DFT results

## wurtzite AlN (P63mc), Mg migration by the vacancy mechanism, path: the lowest for long-range travel within one plane, on Al's site, paired with a vacancy of Al, charge -4
HSE06 hybrid DFT results
remark: the pair may not be bound; not checked against measurements
migration barrier: 2.38 eV

## the aqueous conversion of [In(C3H5O3)(H2O)4]²⁺ (octahedral, singlet, ligand bound by 1 alcohol OH and 1 carboxyl O, protonated at coordinated alcohol O) to [In(C3H5O3)(H2O)5]²⁺ (octahedral, singlet, ligand bound by 1 carboxyl O, protonated at alcohol O), balanced by liquid water; ligand, in any protonation state: L-lactate
ωB97M-V/SMD//B3LYP-D4 with 12 explicit outer waters and a learned potential's vibrations results
remark: not checked against measurements; unsure by about 10 kJ/mol
standard Gibbs energy change at 25 °C: 0.0 kJ/mol

## amorphous Ga2O3, O atom (neighbours Ga at 1.84 Å (which has 4 O), Ga at 1.92 Å (5 O), Ga at 1.93 Å (3 O); 2.7 Å from the defect) at an O vacancy (charge +1; the missing O was bonded to 3 Ga; nearest metals Ga at 1.9 Å, Ga at 2.3 Å, Ga at 2.5 Å, Ga at 2.7 Å and Ga at 2.9 Å)
HSE06 on r²SCAN geometries results
remark: not checked against measurements; a learned potential made the glass; the structure isn't a minimum in HSE06; this form is never the stable one in HSE06
isotropic ¹⁷O hyperfine coupling: -129 MHz
principal ¹⁷O hyperfine value (smallest in size): -118 MHz
principal ¹⁷O hyperfine value (middle in size): -119 MHz
principal ¹⁷O hyperfine value (largest in size): -150 MHz

## dissociative electron ionisation of an isolated HfCl3(NH2) molecule giving neutral HfCl2(NH2), Cl⁺ and 2 outgoing electrons
B2GP-PLYP-D3(BJ)//ωB97X-D3(BJ) results
remark: not checked against measurements
thermochemical threshold energy at 0 K: 18.19 eV

## gas-phase dissociation TiF4(py)⁻ (in loosely held pieces) → TiF3(py) + F⁻, py: pyridine
ωB97M-V//ωB97X-D3(BJ) results
remark: not checked against measurements
dissociation energy at 0 K: 3.19 eV

## bare Cu(100), ordered monolayer of the thiol C10H5F17S (R-SH → RS* + ½ H2, R = 1H,1H,2H,2H-perfluorodecyl), 2.25 molecules per nm², 1 per cell
optB88-vdW on rev-vdW-DF2 geometries results
remark: this kind of calculation missed its lab check; without the metal adatoms that real thiolates bind; such changes were mostly too negative; noisy by about 0.05 eV
change in work function on coating: -0.85 eV

## HCHO adsorbate on W(110)
r²SCAN+rVV10//rev-vdW-DF2 results
remark: the same calculation in rev-vdW-DF2 missed its lab check on binding energies
harmonic free energy of adsorption at 10 Pa (200 °C): -1.57 eV
harmonic free energy of adsorption at 10 Pa (300 °C): -1.31 eV
harmonic free energy of adsorption at 10 Pa (400 °C): -1.05 eV

## added chlorine atom in amorphous Ti42Si8N50, in one cell, at the highest saddle of the easiest endless path, with nearby atoms Si 2.08, Ti 2.35, Ti 2.67, Ti 2.73 Å away, without zero-point energy
RPBE on rescaled r²SCAN geometries results
remark: not checked against measurements; the glass itself settled at a saddle, which makes this unsure; for H in metallic glasses such barriers are mostly above the measured ones; a learned potential made the glass
activation energy of permeation (per atom, from Cl2 gas): 2.07 eV